Compound & Symmetry & System & Theory & Remark & Formation energy with Fermi level at valence band top (charge +1) [eV] & Formation energy with Fermi level at valence band top (charge 0) [eV] & Formation energy with Fermi level at valence band top (charge -1) [eV] \\
\hline
CuAlSeS & I2$_1$2$_1$2$_1$ & silicon substituting for aluminum, optimal growth conditions for forming the defect & r²SCAN with HSE06 band edges & further charges may be stable & -0.40 & 1.74 & 3.71 \\